Calculated properties

Calculations on Hf4PbC3 (space group #194) with r2SCAN+rVV10 yield a net moment of 0.00 μB/atom.
With r2SCAN, we obtain for La2Ir3Ge5 (space group Ibam) a net moment of 0.00 μB/atom.
Calculations on BaSc2Bi2O (space group #123) with r2SCAN yield a net moment of 0.00 μB/atom.
Calculations on hcp Os with r2SCAN yield a net moment of 0.00 μB/atom.
With r2SCAN, we obtain for Ga10Ge2O19 (space group Pm) a net moment of 0.00 μB/atom.
Calculations on HgSnS3 (space group #11) with HSE06+D3 yield a net moment of 0.00 μB/atom.
Calculations on La2Al2Ge (space group Cmcm) with r2SCAN (remark: the magnetic order is undecided) yield a net moment of 0.11 μB/atom.
Calculations on La4Ni3O8 (space group #139) with r2SCAN+U yield a net moment of 0.00 μB/atom.